Simulation summary

formula & space group & method & logarithmic mean energy of the phonons that couple [meV] & London penetration depth without defects [nm] & coherence length without defects [nm] & product of λ and the phonons' mean square energy [meV²] \\
\hline
monoclinic Sn2Ba3N2 & P21/m, #11 & PBEsol & 9.6 & 104 & 3724 & 118 \\